DFT results

- Ca4SbAsO (I4mm): r²SCAN (remark: signs depend on the cell's orientation) piezo coefficient d15 -0.1 pC/N, piezo coefficient d31 -2.4 pC/N, piezo coefficient d33 11.4 pC/N